magnesium cadmium oxide (MgCdO2) (Pna2_1), start: r²SCAN by GW (G0W0 from r²SCAN) → theoretical band gap 3.37 eV